Simulation summary

Within EAM (force field), intermetallic FeCo3Pt in #11 is found to have an isotropic shear modulus μ (Hill approximation) of 47.48 GPa, a VRH Young's modulus of 130.8 GPa, a Hill-averaged Poisson ratio of 0.377, an aggregate compressional wave velocity VP of 4.457 km/s, a polycrystalline transverse sound velocity of 1.979 km/s and a θD from elastic constants of 292.8 K.

Within PBEsol, Li2LaYS4 in I-4m2 is found to have an isotropic shear modulus μ (Hill approximation) of 27.99 GPa, a VRH Young's modulus of 71.38 GPa, an elastic constant C11 of 138.0 GPa, an elastic constant C12 of 41.60 GPa and an elastic constant C13 of 28.56 GPa.

Within SevenNet-l3i5 (machine-learned potential), Zn4SSeTe2 in #115 is found to have an isotropic shear modulus μ (Hill approximation) of 21.02 GPa, a VRH Young's modulus of 55.76 GPa, an elastic constant C11 of 84.92 GPa, an elastic constant C12 of 28.39 GPa, an elastic constant C13 of 45.71 GPa and an elastic constant C33 of 72.13 GPa.

intermetallic Mg3In2Sn3 in #71 was studied in PET-OMAD-S (machine-learned potential), where its isotropic shear modulus μ (Hill approximation) equals 10.12 GPa, its VRH Young's modulus equals 28.25 GPa, its Hill-averaged Poisson ratio equals 0.396, its aggregate compressional wave velocity VP equals 3.187 km/s, its polycrystalline transverse sound velocity equals 1.323 km/s and its θD from elastic constants equals 155.3 K.

Within PET-OMat-S (machine-learned potential), Mn6S4SeTe in #8 (remark: not the ground state) is found to have an isotropic shear modulus μ (Hill approximation) of 14.21 GPa, a VRH Young's modulus of 38.22 GPa, a Hill-averaged Poisson ratio of 0.345, an aggregate compressional wave velocity VP of 3.982 km/s, a polycrystalline transverse sound velocity of 1.937 km/s and a θD from elastic constants of 223.8 K.

Within PET-OMat-S (machine-learned potential), SiPdGe in #62 is found to have an isotropic shear modulus μ (Hill approximation) of 33.53 GPa, a VRH Young's modulus of 89.82 GPa, a Hill-averaged Poisson ratio of 0.340, an aggregate compressional wave velocity VP of 4.577 km/s, a polycrystalline transverse sound velocity of 2.256 km/s and a θD from elastic constants of 291.0 K.

Within PET-MAD-S 1.6 (machine-learned potential), Pb2CdSnTe4 in R3m is found to have an isotropic shear modulus μ (Hill approximation) of 16.27 GPa, a VRH Young's modulus of 43.05 GPa, an elastic constant C11 of 57.91 GPa, an elastic constant C12 of 31.57 GPa, an elastic constant C13 of 31.32 GPa and an elastic constant C33 of 60.12 GPa.

intermetallic Ti5WCo4 in #123 (at a pressure of 4 GPa) was studied in MACE-MPA-0 (machine-learned potential), where its isotropic shear modulus μ (Hill approximation) equals 50.86 GPa, its VRH Young's modulus equals 140.1 GPa, its elastic constant C11 equals 251.8 GPa, its elastic constant C12 equals 181.2 GPa, its elastic constant C13 equals 148.1 GPa and its elastic constant C33 equals 259.6 GPa.

V5Pt3 in P-4m2 was studied in PET-MAD-S 1.6 (machine-learned potential), where its isotropic shear modulus μ (Hill approximation) equals 69.14 GPa, its VRH Young's modulus equals 188.0 GPa, its elastic constant C11 equals 387.9 GPa, its elastic constant C12 equals 126.1 GPa, its elastic constant C13 equals 149.6 GPa and its elastic constant C33 equals 381.3 GPa.

Within PET-OMat-S (machine-learned potential), Au3NbS3Se in #160 is found to have an isotropic shear modulus μ (Hill approximation) of 15.85 GPa, a VRH Young's modulus of 41.18 GPa, an elastic constant C11 of 53.47 GPa, an elastic constant C12 of 22.19 GPa, an elastic constant C13 of 25.96 GPa and an elastic constant C33 of 52.09 GPa.

CaOF in C2/m was studied in PBEsol+D3(BJ)-ATM, where its isotropic shear modulus μ (Hill approximation) equals 44.92 GPa, its VRH Young's modulus equals 116.7 GPa, its Hill-averaged Poisson ratio equals 0.299, its aggregate compressional wave velocity VP equals 6.904 km/s and its polycrystalline transverse sound velocity equals 3.695 km/s.

intermetallic Pt2ZnSn4 in #166 was studied in PET-OMAD-S (machine-learned potential), where its isotropic shear modulus μ (Hill approximation) equals 26.33 GPa, its VRH Young's modulus equals 72.04 GPa, its elastic constant C11 equals 118.3 GPa, its elastic constant C12 equals 76.32 GPa, its elastic constant C13 equals 69.16 GPa and its elastic constant C33 equals 155.9 GPa.

Within SevenNet-l3i5 (machine-learned potential), FeSbP in #31 is found to have an isotropic shear modulus μ (Hill approximation) of 50.87 GPa, a VRH Young's modulus of 132.1 GPa, a Hill-averaged Poisson ratio of 0.298, an aggregate compressional wave velocity VP of 4.942 km/s, a polycrystalline transverse sound velocity of 2.650 km/s and a θD from elastic constants of 350.1 K.

Within SevenNet-l3i5 (machine-learned potential), ordered TiTe0.5Se0.5 in #187 is found to have an isotropic shear modulus μ (Hill approximation) of 51.77 GPa, a VRH Young's modulus of 131.7 GPa, an elastic constant C11 of 143.1 GPa, an elastic constant C12 of 64.67 GPa, an elastic constant C13 of 70.32 GPa and an elastic constant C33 of 171.8 GPa.

fcc Ir was studied in MACE-MPA-0 (machine-learned potential), where its isotropic shear modulus μ (Hill approximation) equals 227.7 GPa, its VRH Young's modulus equals 584.0 GPa, its elastic constant C11 equals 706.2 GPa, its elastic constant C12 equals 317.5 GPa, its elastic constant C44 equals 253.2 GPa and its Hill-averaged Poisson ratio equals 0.282. When it is measured, the shear modulus is 200 GPa, the Young's modulus is 515 GPa (fcc), the C11 is 580 GPa (single crystal, 300 K), the C12 is 242 GPa (fcc, 298 K), the C44 is 256 GPa (fcc, 298 K) and the Poisson's ratio is 0.26 (fcc, 293 K).

Within MACE-MPA-0 (machine-learned potential), GaAl3P3Sb in #160 is found to have an isotropic shear modulus μ (Hill approximation) of 40.25 GPa, a VRH Young's modulus of 103.7 GPa, an elastic constant C11 of 142.0 GPa, an elastic constant C12 of 54.03 GPa, an elastic constant C13 of 47.52 GPa and an elastic constant C33 of 154.5 GPa.

Within PET-OMat-S (machine-learned potential), intermetallic Co5Ni7 in #12 is found to have an isotropic shear modulus μ (Hill approximation) of 98.07 GPa, a VRH Young's modulus of 249.8 GPa, a Hill-averaged Poisson ratio of 0.274, an aggregate compressional wave velocity VP of 5.892 km/s, a polycrystalline transverse sound velocity of 3.289 km/s and a θD from elastic constants of 493.7 K.

Within PET-OMat-S (machine-learned potential), intermetallic NbCo4Ag5 in #123 is found to have an isotropic shear modulus μ (Hill approximation) of 36.47 GPa, a VRH Young's modulus of 99.82 GPa, an elastic constant C11 of 219.3 GPa, an elastic constant C12 of 75.00 GPa, an elastic constant C13 of 102.0 GPa and an elastic constant C33 of 150.9 GPa.

Co4InNi in P-6m2 was studied in PET-OMat-S (machine-learned potential), where its isotropic shear modulus μ (Hill approximation) equals 57.69 GPa, its VRH Young's modulus equals 152.9 GPa, its elastic constant C11 equals 214.5 GPa, its elastic constant C12 equals 120.5 GPa, its elastic constant C13 equals 95.65 GPa and its elastic constant C33 equals 256.8 GPa.

strontium lead tungsten selenide (SrPbW2Se8) in #82 was studied in PET-MAD-S 1.6 (machine-learned potential), where its isotropic shear modulus μ (Hill approximation) equals 9.66 GPa, its VRH Young's modulus equals 26.44 GPa, its elastic constant C11 equals 50.48 GPa, its elastic constant C12 equals 34.48 GPa, its elastic constant C13 equals 24.92 GPa and its elastic constant C33 equals 38.65 GPa.

C4H6O4 in #14 was studied in r2SCAN+D3(BJ), where its isotropic shear modulus μ (Hill approximation) equals 5.24 GPa, its VRH Young's modulus equals 13.68 GPa and its Hill-averaged Poisson ratio equals 0.306.

PuTl3 in Pm-3m was studied in r²SCAN (remark: doubtful), where its isotropic shear modulus μ (Hill approximation) equals 15.42 GPa, its VRH Young's modulus equals 41.71 GPa, its Hill-averaged Poisson ratio equals 0.353, its aggregate compressional wave velocity VP equals 2.274 km/s, its polycrystalline transverse sound velocity equals 1.084 km/s and its θD from elastic constants equals 120.8 K.

indium gallium sulfide (InGa2S3) in #12 was studied in PET-OMAD-S+D3(BJ) (machine-learned potential), where its isotropic shear modulus μ (Hill approximation) equals 21.62 GPa, its VRH Young's modulus equals 54.15 GPa and its Hill-averaged Poisson ratio equals 0.252.

magnesium tin hydride (MgSnH6) in #148 was studied in SevenNet-0 (machine-learned potential), where its isotropic shear modulus μ (Hill approximation) equals 17.54 GPa, its VRH Young's modulus equals 39.41 GPa, its elastic constant C11 equals 32.13 GPa, its elastic constant C12 equals -3.65 GPa, its elastic constant C13 equals 16.83 GPa and its elastic constant C33 equals 62.84 GPa.

C6H4F4Br2P2 in P-1 was studied in PET-MAD-S 1.6+D3(BJ) (machine-learned potential), where its isotropic shear modulus μ (Hill approximation) equals 2.65 GPa, its VRH Young's modulus equals 7.02 GPa and its Hill-averaged Poisson ratio equals 0.327.

Co5Ga4Al in P4/mmm was studied in PBEsol, where its isotropic shear modulus μ (Hill approximation) equals 85.16 GPa, its VRH Young's modulus equals 223.8 GPa, its elastic constant C11 equals 260.1 GPa, its elastic constant C12 equals 171.6 GPa, its elastic constant C13 equals 168.9 GPa and its elastic constant C33 equals 262.6 GPa.

Cs4CdZnPb2 in C2/m was studied in MACE-MPA-0 (machine-learned potential), where its isotropic shear modulus μ (Hill approximation) equals 3.82 GPa, its VRH Young's modulus equals 10.16 GPa, its Hill-averaged Poisson ratio equals 0.331, its aggregate compressional wave velocity VP equals 1.752 km/s, its polycrystalline transverse sound velocity equals 0.880 km/s and its θD from elastic constants equals 81.22 K.

intermetallic W5Mn3 in #139 was studied in HSE06 (remark: doubtful), where its isotropic shear modulus μ (Hill approximation) equals 72.38 GPa, its VRH Young's modulus equals 192.9 GPa, its elastic constant C11 equals 295.7 GPa, its elastic constant C12 equals 128.8 GPa, its elastic constant C13 equals 148.7 GPa and its elastic constant C33 equals 281.0 GPa.

Within MACE-MPA-0 (machine-learned potential), intermetallic CoNi6Ga in #123 is found to have an isotropic shear modulus μ (Hill approximation) of 90.56 GPa, a VRH Young's modulus of 235.1 GPa, an elastic constant C11 of 275.2 GPa, an elastic constant C12 of 155.2 GPa, an elastic constant C13 of 156.5 GPa and an elastic constant C33 of 260.3 GPa.

Within PET-OMat-S (machine-learned potential), intermetallic HfZr4Ag in #123 is found to have an isotropic shear modulus μ (Hill approximation) of 37.25 GPa, a VRH Young's modulus of 98.51 GPa, an elastic constant C11 of 141.5 GPa, an elastic constant C12 of 47.39 GPa, an elastic constant C13 of 83.78 GPa and an elastic constant C33 of 120.8 GPa.

Within SevenNet-0 (machine-learned potential), C in #96 is found to have an isotropic shear modulus μ (Hill approximation) of 395.6 GPa, a VRH Young's modulus of 949.9 GPa, an elastic constant C11 of 1130 GPa, an elastic constant C12 of 225.6 GPa, an elastic constant C13 of 296.4 GPa and an elastic constant C33 of 880.4 GPa. In experiments on C (diamond, Fd-3m), the shear modulus is 530.6 GPa (300 K) and the Young's modulus is 1000 GPa (298 K).

Within MACE-MPA-0 (machine-learned potential), barium copper oxide (BaCu2O4) in #88 is found to have an isotropic shear modulus μ (Hill approximation) of 29.93 GPa, a VRH Young's modulus of 80.98 GPa, an elastic constant C11 of 124.4 GPa, an elastic constant C12 of 64.19 GPa, an elastic constant C13 of 66.17 GPa and an elastic constant C33 of 202.8 GPa.